DFT results

[rSCAN] Sr2Hf3S8 in C2/m, Br substituting for S (site 1 of 3), 1 in 16 (remark: doubtful: it includes the strain energy of another functional's geometry): substitution energy = 0.9 eV
[AM05] Ca3BPO3 in P63/mmc, Ni substituting for B, 1 in 6 (remark: doubtful: it includes the strain energy of another functional's geometry): substitution energy = 6.8 eV
[PET-MAD-S 1.6 (machine-learned potential)] MgCN2 in R-3m, #166, Sn-on-Mg substitution, site fraction 1/8: substitution energy = 4.8 eV
[PET-OMat-S (machine-learned potential)] Sr2SnI6 in R-3m, #166, In-on-Sn substitution, site fraction 1/4 (remark: doubtful: it includes the strain energy of another functional's geometry): substitution energy = 0.5 eV
[r2SCAN+SOC] La4RhGa3 in Pmm2, #25, Sc-on-La substitution (next to 7 Ga), site fraction 1/16 (remark: doubtful: it includes the strain energy of another functional's geometry): substitution energy = 0.4 eV
[r²SCAN] CsLiFeS2 in Cmme, #67, P-on-S substitution, site fraction 1/12: substitution energy = 2.3 eV
[r²SCAN] Ni2AuIn in P4/mmm, #123, Ag-on-Au substitution, site fraction 1/8: substitution energy = 0.5 eV
[optB88-vdW] TiNb2Mo3 in P4/mmm, #123, Ta-on-Nb substitution, site fraction 1/8 (remark: doubtful: it includes the strain energy of another functional's geometry): substitution energy = -0.1 eV